DFT results

With DFT-r2SCAN, we obtain for the Y-Mn-Co compound Y₃MnCo₈ in R3m a total magnetic moment per atom of 1.19 Bohr magnetons per atom.
With DFT-HSE06, we obtain for LiCl in P63mc a calculated minimum vertical gap between the valence and conduction bands of 7.41 eV. In the lab, LiCl (NaCl structure, Fm-3m) shows a band gap of 9.4 eV.
With DFT-r2SCAN, we obtain for the Cs-Au-Ga compound CsAu₃Ga₂ in Pnma a mass per unit volume of 10.42 g/cc, a formation energy ΔEcp relative to the most competing phases of -16 meV per atom, a cohesive energy of 3.12 eV per atom and a DOS at EF of 0.32 per eV per atom.
With r2SCAN+U, we obtain for tetragonal Fe₈O₂₃Sr₈ an elastic shear modulus of 88 GPa and a Young's modulus of 223 GPa.
With DFT-r2SCAN, we obtain for magnesium cadmium zinc telluride (MgCdZn₂Te₄) in I4̄2m a r2SCAN-calculated ε_inf of 6.91.
With DFT-r2SCAN, we obtain for Sc7Cl12 in R3 a calculated minimum vertical gap between the valence and conduction bands of 0.64 eV.
With DFT-r2SCAN, we obtain for the (123) facet of Tb-Ag-Ga compound Tb₃Ag₃Ga₈ in Immm a workfunction of 4.21 eV.
Calculations on zirconium aluminum oxide (Zr₃Al₂O) in P4₁32 with DFT-r2SCAN yield a mass per unit volume of 5.71 g/cc, a formation energy ΔEcp relative to the most competing phases of 4 meV per atom, a cohesive energy of 5.84 eV per atom and a DOS at EF of 0.30 per eV per atom.
Calculations on the Zr-Ni-Zn compound Zr₄NiZn in I422 with DFT-PBEsol yield a smallest principal value of the phonon-limited resistivity tensor at room temperature of 88.96 μΩ cm, a resistivity anisotropy ρ_max/ρ_min of 1.76, a phonon contribution to the electrical resistivity at 77 K (Ziman formula) of 24.46 μΩ cm, a temperature coefficient of the phonon-limited resistivity at room temperature of 0.348 % per K, an electron mean free time in the Drude model at room temperature of 3.5 fs and an unscreened plasma energy ħω_p calculated with the PBEsol functional of 3.34 eV.
With DFT-r2SCAN, we obtain for strontium rhodium boride (SrRh₂B₂) in Fddd a mass per unit volume of 6.94 g/cc, a formation energy ΔEcp relative to the most competing phases of -38 meV per atom, a cohesive energy of 5.66 eV per atom and a DOS at EF of 0.18 per eV per atom.
Calculations on GeO₈Pb₃ in Immm with hybrid HSE06, at 300 K with vibrations yield a mean atomic volume at room temperature from the HSE06 hybrid functional with lattice vibrations included of 12.78 Å³/atom.
With r2SCAN+U, we obtain for calcium zinc titanium oxide (CaZn₃Ti₄O₁₂) in Im3̄ an elastic shear modulus of 116 GPa and a Young's modulus of 296 GPa.
With r2SCAN+rVV10, we obtain for pyrite-type GeN₂ a maximum acousto-optic figure of merit M2 for longitudinal waves of 5.11 10⁻¹⁵ s³/kg, a Brillouin figure (n⁷p²/ρv)_max of 356 10⁻⁹ m² s/kg, a mean refractive index change per unit pressure of -6.05 10⁻³ per GPa and a maximum stress-optic constant C of 3.23 per TPa.
With DFT-r2SCAN, we obtain for the (001) surface of LaCuS2 in P21/c a specific surface energy of 0.61 J/m².
With Boltzmann equation in r2SCAN, with Mg's mass set to 40.1, we obtain for strontium magnesium cobalt nitride (SrMgCoN₂) in C2/m (temperature: 300, mass of: Mg, mass: 40.1) (remark: without scattering by spins) a κl,avg (300 K, BTE, r2SCAN, mass of one element modified) of 7.61 W/(m K), a lattice thermal conductivity along the most conductive direction at room temperature (BTE, r2SCAN, atomic mass of one element changed) of 9.52 W/(m K), a smallest principal component of the lattice thermal conductivity tensor at room temperature from the Boltzmann transport equation with r²SCAN and a modified mass for one element of 6.07 W/(m K), a r2SCAN-BTE phonon thermal conductivity anisotropy factor (highest/lowest direction) at room temperature after changing the atomic mass of one element of 1.57, a direction-averaged κL at room temperature without isotope scattering (r2SCAN phonon BTE, modified atomic mass for one element) of 7.66 W/(m K) and a κL along a at room temperature (BTE, r2SCAN, one element's mass modified) of 6.31 W/(m K).
Calculations on NOTi₂ in P4/mmm with DFT-r2SCAN yield a mean atomic volume of 9.6 Å³/atom.